First-principles data

r²SCAN+D4 predicts that a two-dimensional structure of BSe (P$\bar{3}$m1) (1L) has a conduction band minimum below the vacuum level of 2.6 eV. DFT-LDA predicts that the (11-20) surface of MgTiN2 (R-3m) (7.5 Å film) has an ionisation energy of 4.4 eV. r2SCAN meta-GGA gives a neutral gallium vacancy in SrCa$_{2}$Ga$_{2}$ (P4/mbm) (periodic cell with 30 atoms) a largest displacement of a host atom of 0.222 Å. PET-OMAD-S (machine-learned potential) gives indium on the titanium site in HfTiSe$_{3}$Te (P2$_{1}$/m) (sublattice concentration 1/4) (remark: doubtful: it includes the strain energy of another functional's geometry) a substitutional energy of 2.6 eV. DFT-LDA predicts that a neutral In vacancy (site 1 of 6) in In6NP3As2 (Cm) (36-atom cell, from the pure elements) (remark: doubtful: it includes the strain energy of another functional's geometry) has an energy of formation of 2.7 eV. MACE-MPA-0 (machine-learned potential) predicts that Na$_{3}$Ba$_{3}$SbBi$_{2}$ (P$\bar{6}$2m) has an elastic stiffness coefficient c$_{44}$ of 15.69 GPa, a VRH Poisson's ratio of 0.254, a longitudinal sound speed in the polycrystalline material of 2.855 km s⁻¹, a transverse sound velocity v$_{t}$ of the polycrystalline aggregate of 1.639 km s⁻¹ and a Debye temperature from elastic wave velocities of 162.3 K. OFR2 gives titanium on the zirconium site in ZrNi$_{3}$Ge$_{2}$ (P6$_{3}$/mmc) (sublattice concentration 1/6) an average DOS within approximately ±0.4 eV of the Fermi level of 0.656 states/eV per atom. r²SCAN+D3(BJ)-ATM+SOC gives In$_{2}$Ga$_{3}$As$_{2}$Sb$_{3}$ (Imm2) (remark: doubtful: it includes the strain energy of another functional's geometry) a formation energy of -0.3 eV atom⁻¹.